We ran r²SCAN on an In atom (bonded to 5 O; to 6 O without the defect; 2.64 Å from the defect) at an O vacancy holding one H (charge -1; as H on metal; the missing O was bonded to 2 In and 1 Ga; nearest metals Ga at 2.0 Å, In at 2.6 Å, In at 2.9 Å, Ga at 2.9 Å and Zn at 3.3 Å) in low-density amorphous structure of InGaZnO4 at 5.53 grams per cubic centimetre (remark: not checked against measurements; a learned potential made the glass; metals trap two of the electrons, and in HSE06 such forms are almost never as stable as charge +1; without the cell's charged background, about 0.2 eV higher per unit of positive charge; with the core hole its sign may differ) and found that its initial-state ΔBE(In 1s) vs. the In mean in the defect-free film is 0.27 eV and its initial-state indium 1s core-electron binding energy minus that of the same atom without the defect is 0.37 eV.